Simulation summary

formula & symmetry & system & measured & method & remark & result \\
\hline
AlGa3N2P2 & Cm, no. 8 & - & - & DFT-PBEsol & - & E_form -0.40 eV/atom \\
Bi2PbTe4 & - & atomically thin sheet, parallel-stacked bilayer, Te on top of Bi & - & DFT-HSE06 & - & ionization energy 5.45 eV \\
TiHfLaKO6 & Pmm2, no. 25 & superlattice with a 2 + 2 repeat & - & DFT-PBEsol & - & ρ 6.485 g/cc; mean NN distance 2.097 Å; unit-cell parameter a 3.987 Å; lattice constant b 15.94 Å; unit-cell edge length c 4.032 Å; average nearest-neighbor distance around Ti (CN = 6) 1.984 Å \\
niobium diselenide (NbSe2) & - & atomically thin sheet, 2L, parallel orientation, Se eclipsing Se & - & PBE+D3(BJ) & - & DOS within ~0.2 eV of EF 0.889 states/eV per atom; bilayer binding energy 0.398 J/m2 \\
NiBr2 & - & sheet & - & DFT-PBE & doubtful: it includes the strain energy of another functional's geometry & E_form -0.48 eV/atom \\
ordered In0.5Ga0.5Sb & P-4m2, no. 115 & superlattice with a 2 + 2 repeat & - & DFT-PBE & - & bulk elastic modulus 40 GPa \\
CdMnO2 & P3m1 & - & - & DFT (LDA) & not the ground state & net magnetization 1.20 μB per atom \\
MoTaTi & Imma, no. 74 & - & - & DFT-r2SCAN & - & DOS within ~0.4 eV of EF 0.732 states/eV per atom \\
WMoGe2Si2 & Aem2, no. 39 & superlattice with a 2 + 2 repeat & - & DFT (LDA) & - & calculated E_gap 0.00 eV \\
ScInGa2O6 & P-6m2 & 2 + 2 superlattice & - & DFT-PBE & - & effective mass of electrons 0.34 m0 \\
zinc-blende aluminum arsenide & F-43m, no. 216 & - & formation enthalpy -116.3 kJ/mol (cubic, 298 K) & PET-OMAD-S (machine-learned potential) & - & E_form -0.43 eV/atom \\
Pt2La2SiGe & Imm2, no. 44 & superlattice with a 1 + 1 repeat & - & DFT-r2SCAN & - & ρ 9.404 g/cc; mean NN distance 2.696 Å; unit-cell parameter a 4.251 Å; lattice constant b 4.315 Å; unit-cell edge length c 14.80 Å; average nearest-neighbor distance around Ge (CN = 3) 2.539 Å \\